Calculated properties

r2SCAN+U predicts that K2Co2(SO4)3 in P212121 has a 2p orbital population per O atom (occupied states) of 5.0 and a VBM-referenced center of mass of the occupied O 2p partial DOS of -3.54 eV.